First-principles data

| compound | symmetry | method | electron effective mass [m_e] |
|---|---|---|---|
| orthorhombic YCdInS4 | Imma | DFT (r2SCAN) | 0.20 |
| rhombohedral HgCdI2 | R3m | r2SCAN+rVV10 | 0.44 |
| sulvanite-type Cu3TaS4 | P-43m | DFT (r2SCAN) | 1.30 |
| LiGdS2 | R-3m | DFT (r2SCAN) | 0.57 |
| trigonal IrAsCl2 | P3m1 | r2SCAN+rVV10 | 0.68 |
| Cd(CH4N2S)2(SCN)2·2H2O | P-1 | r2SCAN+rVV10 | 1.90 |
| tetragonal Ti3Au4Sn4 | I-42m | DFT (r2SCAN) | 1.00 |
| tetragonal Pb2TiVO6 | I4mm | r2SCAN+U | 5.10 |
| K4YNp3O12 | Im-3m | DFT (r2SCAN) | 3.30 |
| orthorhombic RbLiCuF6 | Imma | DFT (r2SCAN) | 1.40 |
| BaGa2As2O7 | R32 | DFT (r2SCAN) | 1.90 |
| Na5TlS4 | P21/m | DFT (r2SCAN) | 0.40 |